{"compound": "zircon-type ZrSiO₄", "system": "Va_O–N_O pair, charge +2, spin 1/2, about Cs symmetry, nucleus: Zr with 6 O at 2.01 to 2.22 Å and 1 N at 2.28 Å, 2.28 Å from the atom with the most spin", "method": "HSE06", "remark": "the isotropic part is numerically unsure by about 3 MHz; the isotropic part lacks core polarization", "zirconium-91 principal hyperfine coupling (smallest in magnitude) [MHz]": 9.18, "zirconium-91 principal hyperfine coupling (intermediate in magnitude) [MHz]": 9.60, "⁹¹Zr hyperfine interaction tensor eigenvalue of greatest magnitude [MHz]": 11.6}
{"compound": "HfZrO4", "space_group": "Pc", "system": "Ta on Hf's site next to a vacancy of O, polar orthorhombic phase, Hf and Zr in alternate (001) planes, charge -2, spin 1/2, on the O site with 1 Hf and 2 Zr at a mean 2.11 Å, about C1 symmetry, nucleus: Zr with 6 O at 2.16 to 2.46 Å and 1 Ta at 2.83 Å, 2.83 Å from the atom with the most spin", "method": "HSE06", "remark": "hardly checked against measurements for such a metal; the isotropic part is numerically unsure by about 3 MHz; the isotropic part lacks core polarization", "zirconium-91 principal hyperfine coupling (smallest in magnitude) [MHz]": 13.2, "zirconium-91 principal hyperfine coupling (intermediate in magnitude) [MHz]": 20.2, "⁹¹Zr hyperfine interaction tensor eigenvalue of greatest magnitude [MHz]": 28.3}
{"compound": "cubic indium(III) oxide", "system": "Zr_In–Mg_In pair, charge +1, spin 1/2, on the In site with 6 O at a mean 2.18 Å and the In site with 6 O at a mean 2.19 Å, about C1 symmetry, nucleus: Zr with 6 O at 2.05 to 2.20 Å, part of the defect, 4.98 Å from the atom with the most spin", "method": "HSE06", "remark": "the isotropic part is numerically unsure by about 3 MHz; the isotropic part lacks core polarization", "zirconium-91 principal hyperfine coupling (smallest in magnitude) [MHz]": 0.01, "zirconium-91 principal hyperfine coupling (intermediate in magnitude) [MHz]": -0.03, "⁹¹Zr hyperfine interaction tensor eigenvalue of greatest magnitude [MHz]": -0.31}
{"compound": "monoclinic zirconium dioxide", "system": "Sc_Zr–N_O pair, charge -1, spin 1/2, on the O site with 4 Zr at a mean 2.21 Å, about C1 symmetry, nucleus: Zr with 6 O at 2.09 to 2.25 Å and 1 N at 2.21 Å, 2.21 Å from the atom with the most spin", "method": "HSE06", "remark": "this charge is never the stable one; the isotropic part is numerically unsure by about 3 MHz; the isotropic part lacks core polarization", "zirconium-91 principal hyperfine coupling (smallest in magnitude) [MHz]": 9.67, "zirconium-91 principal hyperfine coupling (intermediate in magnitude) [MHz]": 10.2, "⁹¹Zr hyperfine interaction tensor eigenvalue of greatest magnitude [MHz]": 12.1}
{"compound": "hexagonal lanthana", "system": "Va_O–Zr_La pair, charge +2, spin 1/2, on the O site with 4 La at a mean 2.39 Å, about C3v symmetry, nucleus: Zr with 6 O at 2.14 to 2.18 Å, part of the defect, 4.04 Å from the atom with the most spin", "method": "HSE06", "remark": "hardly checked against measurements for such a metal; the isotropic part is numerically unsure by about 3 MHz; the isotropic part lacks core polarization", "zirconium-91 principal hyperfine coupling (smallest in magnitude) [MHz]": 1.63, "zirconium-91 principal hyperfine coupling (intermediate in magnitude) [MHz]": 6.19, "⁹¹Zr hyperfine interaction tensor eigenvalue of greatest magnitude [MHz]": 6.19}